Calculated properties

Formula; Case; Theory; Remark; Result
amorphous indium gallium oxide with an atomic In:Ga ratio of 1:1; In atom (bonded to 5 O at 2.06 to 2.19 Å), quenched structure 4, no defects; LAK on r2SCAN geometries; "such values missed their lab check, which had only other elements; a learned potential made the glass"; ¹¹⁵In NQCC (C_Q) 258 MHz
reduced-density amorphous InGaZnO4 (ρ = 4.75 g cm⁻³); "In atom (bonded to 5 O; 3.10 Å from the defect) at interstitial H (charge -1; as H on metal; nearest metals In at 1.8 Å, Ga at 2.8 Å, In at 3.1 Å, In at 3.1 Å and Zn at 3.2 Å)"; r²SCAN; "such values missed their lab check, which had only other elements; a learned potential made the glass; usually not the lowest form at this charge"; "¹¹⁵In NQCC (C_Q) 278 MHz; ηQ 0.39"
amorphous In-Ga-Zn oxide (In:Ga:Zn = 4:2:3); In atom (bonded to 5 O at 2.05 to 2.19 Å), defect-free, quenched sample 6; r²SCAN; "such values missed their lab check, which had only other elements; a learned potential made the glass"; "¹¹⁵In NQCC (C_Q) 231 MHz; ηQ 0.32"
amorphous In-Ga-Zn-O (In:Ga:Zn = 10:1:1); "In atom (bonded to 6 O; 3.47 Å from the defect) at an O vacancy holding one H (charge -1; as H on metal; the missing O was bonded to 3 In and 1 Zn; nearest metals In at 1.7 Å, In at 2.0 Å, In at 2.3 Å, In at 3.5 Å and In at 3.9 Å)"; HSE06 on r2SCAN geometries; "such values missed their lab check, which had only other elements; a learned potential made the glass; it may ionize in a larger cell; metals trap two of the electrons, and in HSE06 such forms are almost never as stable as charge +1; the sign means little, as η is near 1"; ¹¹⁵In NQCC (C_Q) 248 MHz